{"compound": "monoclinic HfO2", "space_group": "P21/c, #14", "system": "complex formed by Sr on the Hf site and W on the Hf site, charge -2, spin 1, about C1 symmetry, nucleus: Hf with 7 O at 1.95 to 2.35 Å, 3.43 Å from the atom with the most spin", "method": "hybrid DFT (HSE06)", "remark": "hardly checked against measurements for such a metal; the isotropic part lacks core polarization", "principal ¹⁷⁷Hf hyperfine value (smallest in size) [MHz]": 3.73, "principal ¹⁷⁷Hf hyperfine value (middle in size) [MHz]": 4.33, "principal ¹⁷⁷Hf hyperfine value (largest in size) [MHz]": 5.44}